DFT results

Cs3InAs2 (cesium indium arsenide) (space group P2_1/c, monoclinic) / r2SCAN+rVV10 / ΔH_f -0.61 eV per atom
LaSe2 (lanthanum selenide) (space group P4/nmm, tetragonal) / vdW-DF-cx / ΔH_f -1.81 eV per atom
ScMoN2 (scandium molybdenum nitride) (space group P6_3/mmc, hexagonal) / r2SCAN / ΔH_f -1.24 eV per atom
B-Ta2O5 / r2SCAN / ΔH_f -3.10 eV per atom [experiment: Ta2O5 (β): formation enthalpy -489 kcal/mol (powder, 298.15 K, combustion bomb calorimetry)]
Cs2BeTiO4 (cesium beryllium titanium oxide) (space group F-43m, cubic) / PBE0 / ΔH_f -2.52 eV per atom
PtI2 (platinum iodide) (space group Cmce, orthorhombic) / r2SCAN / ΔH_f -0.18 eV per atom [experiment: PtI2 (phase not stated): formation enthalpy -17 kJ/mol (298.15 K)]
Ti2CsSbO6 (space group P-3, trigonal) / r2SCAN / ΔH_f -2.64 eV per atom
NaScTi2O6 (space group P312) / PBE0 / ΔH_f -3.09 eV per atom
Be4P2S (space group I-4m2, tetragonal) / r2SCAN+rVV10 / ΔH_f -0.58 eV per atom
LuScGe2 (lutetium scandium germanide) (space group Pmmn, orthorhombic) / r2SCAN / ΔH_f -0.88 eV per atom
MgTiWO6 (space group P42nm) / r2SCAN+U / ΔH_f -2.79 eV per atom
ZrBi2O4F2 (space group P2_1/c, monoclinic) / HSE06 / ΔH_f -2.35 eV per atom